Calculated properties

diamond(111) covered by a-SiO2 / r²SCAN with HSE06 band edges (remark: a learned potential made the glass; this method missed its lab check) / hole barrier height: 2.58 eV / internal photoemission threshold: 3.98 eV
crystalline TaWC2/a-ZrO2 gate stack, interfacial oxygen 7 nm⁻² / r²SCAN with HSE06 band edges (remark: a learned potential made the glass; doubtful) / Schottky barrier Φp: 3.844 eV
Cr3Ta/a-HfO2 gate stack / r²SCAN with HSE06 band edges (remark: a learned potential made the glass; doubtful) / Schottky barrier Φp: 4.002 eV
largely disordered Y3Tc/a-HfO2 gate stack, interfacial oxygen 4.5 nm⁻² / r²SCAN with HSE06 band edges (remark: a learned potential made the glass; doubtful) / Schottky barrier Φp: 4.65 eV
Re3Ni/a-HfO2 gate stack / r²SCAN with HSE06 band edges (remark: a learned potential made the glass; doubtful) / Schottky barrier Φp: 3.682 eV
Ir3Nb/a-Al2O3 gate stack / r²SCAN with HSE06 band edges (remark: a learned potential made the glass; doubtful) / Schottky barrier Φp: 3.931 eV
4H-SiC covered by a-GaLuO3 / r²SCAN with hybrid band edges (remark: a learned potential made the glass) / hole barrier height: 2.473 eV
crystalline Hf3MoC4 on amorphous ZrO2 with 7 O/nm² between them / r²SCAN with HSE06 band edges (remark: a learned potential made the glass; doubtful) / Schottky barrier Φp: 4.043 eV